Simulation summary

At the DFT-r2SCAN level, Cd5Hg3S8 in P3m1 shows an effective mass of electrons of 0.09 mₑ. At the HISS+SOC level, La4IrRh3Au2 in Cm (+0.75% uniaxial strain along [100]) shows an electronic density of states near the Fermi level (within about 0.2 eV) of 0.467 states/eV per atom. At the MACE-MPA-0 (machine-learned potential) level, Ir3AgCu2 in P3m1 shows a Voigt–Reuss–Hill shear modulus of 81.50 GPa, a Hill Young's modulus EH of 216.5 GPa, a c11 of 404.2 GPa, a c12 of 184.2 GPa, a c13 of 111.6 GPa and a c33 of 306.7 GPa. According to DFT-HSE06, L12 CrPd3 (remark: doubtful: it includes the strain energy of another functional's geometry) has an enthalpy of formation of -0.23 eV/atom. According to DFT-r2SCAN, orthorhombic CsAuTe in Cmcm has an enthalpy of formation of -0.82 eV/atom. At the HISS level, CsUZrTe5 in Pmma shows a largest on-site spin moment of 2.070 Bohr magnetons. At the rev-vdW-DF2 level, rhombohedral ScGa2BN4 in R3m shows a calculated minimum vertical band gap of 2.376 eV. According to DFT-PBEsol, orthorhombic Pt3Ni3Mg2 in Pmmm has a lowest zone-center optical phonon frequency (negative if imaginary) of 81.48 1/cm. At the DFT-r2SCAN level, triclinic Li2HgSiSSe3 in P1 (P1 ordering, 67% unlike pairs) shows a calculated energy band gap of 2.43 eV. According to r²SCAN+rVV10, tetragonal BaZrN2 in P4/nmm has a directionally averaged hole effective mass (harmonic mean) of 0.533 mₑ. According to DFT-r2SCAN, monoclinic Cu2Ti3O8 in C2/m has a net magnetic moment μ of 0.15 μB per atom. At the DFT-r2SCAN level, tetragonal CrGeAl2 in I4/mmm shows an electronic density of states near the Fermi level (within about 0.4 eV) of 0.388 states/eV per atom and a largest on-site spin moment of 2.868 Bohr magnetons.